Calculated properties

crystal  symmetry  theory  remark  density of states within about 0.4 eV of the Fermi energy [states/eV per atom]  DOS spin polarization near E_F [%]  highest spin moment of any atom [μ_B]
cubic FeMnPt6  Fm-3m  DFT-LDA  not the ground state  0.964  -5.82  3.564